Calculated properties

formula & case & method & mean Bader charge per atom for 5 Hf atoms lying 3.5 Å from the defect center [e] & Bader charge of one O atom 3.6 Å from the defect center [e] & Bader charge of one Hf atom 3.6 Å from the defect center [e] & Bader charge of one Hf atom 4.0 Å from the defect center [e] & Bader charge of one O atom 4.4 Å from the defect center [e] \\
\hline
m-HfO$_{2}$ & Re on the Hf site, q = +3 & r2SCAN & 2.66 & -1.28 & 2.66 & 2.67 & -1.34 \\